At the transition-state theory on rev-vdW-DF2//r²SCAN+rVV10 (no better than guessing on published processes) level, the initial uptake of (cyclopentadienyl)trimethoxohafnium after the inhibitor bis(dimethylamino)dimethylsilane (100 Pa; a layer with a one-molecule gap in each cell wherever it stays) on bare Cu(111) versus amorphous SiO2 with 4.1 OH per nm² (precursor at 10 Pa) (remark: this method missed its lab check on sticking probabilities; first steps on ideal surfaces, not a film's selectivity; one patch of a glass that a learned potential made; the limits are for a further step that takes 1 s or no time; the slab has a lower form; this approach missed its lab check on selectivity; uptake on SiO2 is rough) shows a lower bound on log10 of the ratio of uptake rates, Cu(111) to SiO2, at 150 °C of -3.0, a lower bound on log10 of the ratio of uptake rates, Cu(111) to SiO2, at 250 °C of -4.3, an upper limit of log10 of the uptake rate on Cu(111) over that on SiO2 at 150 °C of -1.8 and an upper limit of log10 of the uptake rate on Cu(111) over that on SiO2 at 250 °C of -1.2.